crystal, space group, functional, result
K2CaPbCl6, No. 14, r2SCAN+rVV10, minimum Ca–Cl interatomic distance 2.71 Å; minimum Pb–Cl interatomic distance 2.87 Å; minimum K–Cl interatomic distance 3.08 Å
Nb7W, No. 139, r²SCAN, shortest Nb–Nb bond length 2.83 Å; minimum Nb–W interatomic distance 2.83 Å
La2ZrRh4As3, P-4m2, r²SCAN, minimum Rh–As interatomic distance 2.48 Å; minimum Zr–Rh interatomic distance 2.62 Å; minimum La–As interatomic distance 3.14 Å
Li3AlH6, P21/c, r²SCAN, minimum Al–H interatomic distance 1.72 Å; minimum Li–H interatomic distance 1.86 Å